DFT results

hexagonal InFeO$_3$, 6 GPa; WC (remark: not the ground state); mean density of states in a window of roughly ±0.2 eV centred on E$_F$ 0.526 states/eV per atom; spin polarization around the Fermi energy 38.94 %; largest atomic spin magnetic moment 3.766 Bohr magnetons
LiBiH6 [P312]; DFT-HSE06; atomic volume 11 Å³/atom
Sn3SiGe4 [Pmm2]; DFT-PBEsol; minimum optical phonon frequency ω$_{min}$ at the Γ point (imaginary modes negative) 37.49 1/cm
KHS [R3m]; DFT-HSE06; theoretical energy gap 4.4 eV